Simulation summary

compound & space group & functional & remark & result \\
\hline
low-cristobalite AlPO4 & C222_1, orthorhombic & SCAN & doubtful: it includes the strain energy of another functional's geometry & energy relative to the P3121 phase 7.85 meV atom⁻¹ \\
tetragonal NaLaZr2O6 & I-42m, tetragonal & PBEsol & - & calculated E_g 3.7 eV \\